DFT results

Pt(111) + 7.5 Cl/nm² (adsorbed on the bare surface), removal of one surface atom as PtCl4(g), 0.80 nm² cell by rev-vdW-DF2//r2SCAN+rVV10 (remark: not checked against measurements; an upper bound) → E$_{rem}$, lowest value among the sites found, any ligands sourced from the surface 5.12 eV
Hf adatom on Mo(110) by RPBE (remark: the same calculation in r2SCAN+rVV10 missed its lab check on barriers) → ΔE$_{hop}$, easy direction 0.334 eV